Computed values

monoclinic NpSn2Cl8 (C2/m, #12), recoil-free γ-ray resonance absorption by tin-119; r2SCAN+rVV10; Sn isomer shift δ (vs. CaSnO3 or SnO2) 4.22 mm/s; quadrupolar splitting for Sn 0.84 mm/s; Sn-site Vzz -9.08 ×10²¹ V/m²; asymmetry parameter of the electric field gradient at Sn 0.88
Zn3In2Se6 (R3); r2SCAN+rVV10; B/G 2.05; speed of sound (longitudinal) 3.76 km s⁻¹; sound velocity vT (shear mode) 2.05 km s⁻¹; mean acoustic wave velocity 2.28 km s⁻¹; Debye temperature 232 K; theoretical minimum κL 0.51 W/(m K)
orthorhombic BaSn2Bi (Cmcm, #63); r2SCAN+rVV10; barium 5p occupation number per atom 6.0; normalized first moment of the occupied Ba 5p projected density of states about EF -14.30 eV; tin 5s occupation number per atom 1.6; normalized first moment of the occupied Sn 5s projected density of states about EF -7.05 eV; tin 5p occupation number per atom 2.8; normalized first moment of the occupied Sn 5p projected density of states about EF -2.66 eV
cubic MgZn7Se8 (F-43m, #216); r2SCAN+SOC; energy separation between the VBM and the split-off band 0.37 eV; VB spin splitting 0.00 meV; spin splitting ΔCB 0.00 meV
trigonal barium tetragermanate (P321, #150); r2SCAN; electron DOS effective mass 0.39 m0; effective conduction band density of states (300 K) 6e+18 cm⁻³; CB1–CB2 separation 1.57 eV; hole eff. mass 4.9 m0; mh* (DOS) 12 m0; valence-band effective DOS at room temperature 1e+21 cm⁻³
rhombohedral AgAsS2O8 (R-3, #148); r2SCAN; mean net atomic charge of Ag from Bader analysis 0.81 e; mean net atomic charge of As from Bader analysis 1.94 e; mean net atomic charge of S from Bader analysis 4.04 e; mean net atomic charge of O from Bader analysis -1.35 e
hexagonal LaPdSb (P6_3/mmc, #194); r2SCAN+rVV10; λ at the reflectance dip 530 nm; reflectance at the dip minimum 40 %
rhombohedral Rb4Pu3ZrS8 (R-3m, #166); r2SCAN+rVV10; (ρλ)_max (worst transport axis) 273 ×10⁻¹⁶ Ω m²; spin polarisation of the current 100 %
AgCd2GaTe4 (I-42m); HSE06; theoretical Eg^dir 1.40 eV; theoretical SOC-corrected band gap 1.15 eV; theoretical min. direct gap (incl. SOC) 1.15 eV
tetragonal K2PtCl4F2 (I4/mmm, #139); r2SCAN; formation enthalpy -1.73 eV/atom
RaCr2(P2O7)2 (P-1); r2SCAN+U; valence-band separation Ev1 − Ev2 within the VBM spin channel 0.02 eV
triclinic C6H15AgF6N3P (P-1, #2); r2SCAN+rVV10; mh* (∥ a) 0.92 m0
monoclinic KNiAl2(PO4)3·2H2O (C2/c, #15); r2SCAN+U; elastic constant C11 143 GPa; elastic constant C12 44.7 GPa; elastic constant C13 54.9 GPa; elastic constant C22 127 GPa; elastic constant C23 76.5 GPa; elastic constant C33 150 GPa
monoclinic CrVSe3 (P2_1/m, #11); r2SCAN; magnetic ordering temperature in the mean-field approximation 886 K; Curie-Weiss temperature θCW 381 K; magnon bandwidth 394 meV; max. magnon speed 6.5 km s⁻¹; smallest spin wave velocity 1.5 km s⁻¹
hexagonal SrNiP (P6_3/mmc, #194); r2SCAN; (ρλ)_max (worst transport axis) 200 ×10⁻¹⁶ Ω m²
Mn3TeO8 (C2/m); r2SCAN+U+rVV10; shortest Mn–O distance 1.91 Å; shortest Te–O distance 1.92 Å